Simulation summary

AgInSbSe4 (space group Imma); r²SCAN+rVV10; R(450 nm): 39 %; R(550 nm): 34 %; R(633 nm): 31 %; R(650 nm): 31 %
tetragonal Zr2MnFe (space group P4/mmm); r²SCAN; R(450 nm): 47 %; R(550 nm): 46 %; R(633 nm): 47 %; R(650 nm): 48 %
tetragonal HfTi5Zn4 (space group P4/mmm); r²SCAN; R(450 nm): 54 %; R(550 nm): 53 %; R(633 nm): 58 %; R(650 nm): 58 %
trigonal Hf3IrZn2 (space group P-3m1); r²SCAN; R(450 nm): 49 %; R(550 nm): 54 %; R(633 nm): 55 %; R(650 nm): 56 %
orthorhombic MgAu2Ga3 (space group Immm); r²SCAN; R(450 nm): 68 %; R(550 nm): 68 %; R(633 nm): 69 %; R(650 nm): 69 %
tetragonal HfTi2Rh (space group P4/mmm); r²SCAN; R(450 nm): 49 %; R(550 nm): 58 %; R(633 nm): 60 %; R(650 nm): 60 %
hexagonal Ta4AuC2S (space group P-6m2); r²SCAN; R(450 nm): 49 %; R(550 nm): 55 %; R(633 nm): 59 %; R(650 nm): 61 %
cubic Ca4Pt (space group Pm-3m); r²SCAN; R(450 nm): 50 %; R(550 nm): 67 %; R(633 nm): 70 %; R(650 nm): 71 %
CaPd2Ga5 (space group Immm); r²SCAN; R(450 nm): 63 %; R(550 nm): 69 %; R(633 nm): 69 %; R(650 nm): 69 %
tetragonal Sc2Pt4AlSi3 (space group P-4m2); r²SCAN; R(450 nm): 43 %; R(550 nm): 44 %; R(633 nm): 48 %; R(650 nm): 48 %
tetragonal Ca2Ir4GaP3 (space group P-4m2); r²SCAN; R(450 nm): 44 %; R(550 nm): 50 %; R(633 nm): 54 %; R(650 nm): 55 %
monoclinic SrSn6Bi2 (space group C2/m); r²SCAN+rVV10; R(450 nm): 68 %; R(550 nm): 67 %; R(633 nm): 69 %; R(650 nm): 69 %